Computed values

| Compound | Case | Theory | Electron work function [eV] |
|---|---|---|---|
| CaMgAuIn | film, in (110) orientation,, film thickness ~12 Å, plane indexed on the ordered lattice, Al replacing the outermost In atoms | HSE06 hybrid DFT | 3.84 |